Simulation summary

KNaCr₂F₆ in No. 7 by PBE -> ρ 3.23 g/cm^3, cohesive energy of the solid 4.15 eV/atom
C₅H₈O₄Se₂ in No. 1 by r2SCAN+D4 -> ρ 2.12 g/cm^3
Na₂MgH₄ in No. 64 by r²SCAN -> ρ 1.45 g/cm^3, ΔE vs. competing phases 9 meV/atom, cohesive energy of the solid 2.17 eV/atom
K2Mn2(SO4)3 in P212121 by r2SCAN+U -> ρ 3.08 g/cm^3, ΔE vs. competing phases -18 meV/atom; vs measured: K2Mn2(SO4)3 (manganolangbeinite, P213): density 3.02 g/cm³ (specific gravity)
LiPdBe in No. 129 by r²SCAN -> ρ 5.24 g/cm^3, ΔE vs. competing phases 115 meV/atom, cohesive energy of the solid 3.44 eV/atom, DOS at EF 0.23 per eV per atom
AsI₃ in No. 15 by r2SCAN+D4 -> ρ 4.74 g/cm^3, ΔE vs. competing phases 5 meV/atom; vs measured: AsI3 (R-3): density 4.69 g/cm³ (298 K)
RbAlF4 in P4/mbm by r²SCAN -> ρ 3.81 g/cm^3, ΔE vs. competing phases -19 meV/atom
Fe₄AsSe₇ in No. 146 by r²SCAN -> ρ 7.26 g/cm^3, cohesive energy of the solid 3.50 eV/atom
Ca₂Fe₃O₈ in No. 1 by r2SCAN+U -> ρ 4.05 g/cm^3
SrCaOs₄As₄ in No. 123, NSP calculation by r²SCAN -> ρ 10.27 g/cm^3, cohesive energy of the solid 5.17 eV/atom, DOS at EF 0.38 per eV per atom
C₃S₂Cl₄ in No. 67 by r2SCAN+D4 -> ρ 2.08 g/cm^3, ΔE vs. competing phases 158 meV/atom
antiferroelectric KCN by PBE -> ρ 1.53 g/cm^3, cohesive energy of the solid 4.95 eV/atom; vs measured: KCN (cubic, Fm-3m): density 1.52 g/cm³
CaNi4B in P6/mmm by PBE -> ρ 6.28 g/cm^3, ΔE vs. competing phases -21 meV/atom, cohesive energy of the solid 4.84 eV/atom, DOS at EF 0.53 per eV per atom
Rb2HgGeTe4 in I-42m by r2SCAN+rVV10 -> ρ 5.69 g/cm^3, ΔE vs. competing phases -21 meV/atom, cohesive energy of the solid 2.70 eV/atom
Fe5Nb2O12 in P1 by r2SCAN+U -> ρ 5.15 g/cm^3
L12 Fe₃Ga by r²SCAN -> ρ 8.16 g/cm^3, ΔE vs. competing phases -30 meV/atom, cohesive energy of the solid 4.33 eV/atom, DOS at EF 0.39 per eV per atom
KLiCrO4 in P63 by PBE -> ρ 2.35 g/cm^3, ΔE vs. competing phases -9 meV/atom, cohesive energy of the solid 4.79 eV/atom
monoclinic CrF₂ by PBE -> ρ 3.57 g/cm^3, ΔE vs. competing phases 139 meV/atom, cohesive energy of the solid 4.36 eV/atom; vs measured: density 3.79 g/cm³ (monoclinic), cohesive energy 4.75 eV per atom (heats of formation)
YAl₂As in No. 123 by r²SCAN -> ρ 4.50 g/cm^3, cohesive energy of the solid 4.24 eV/atom, DOS at EF 0.411 per eV per atom
Cs₂NaInCl₆ in No. 225 by r2SCAN+rVV10 -> ρ 3.57 g/cm^3, ΔE vs. competing phases -21 meV/atom, cohesive energy of the solid 3.37 eV/atom
Na₂Cu₇S₆ in No. 156 by r²SCAN -> ρ 4.48 g/cm^3, cohesive energy of the solid 3.60 eV/atom, DOS at EF 0.454 per eV per atom
CsMnN2 in Fd-3m by r²SCAN -> ρ 5.49 g/cm^3, cohesive energy of the solid 3.70 eV/atom, DOS at EF 0.445 per eV per atom
TiF₃ in No. 80 by r2SCAN+U -> ρ 1.98 g/cm^3, ΔE vs. competing phases 131 meV/atom; vs measured: TiF3 (R-3c): density 2.98 g/cm³
Ra₃Cr₂WO₉ in No. 166 by r2SCAN+U+rVV10 -> ρ 8.57 g/cm^3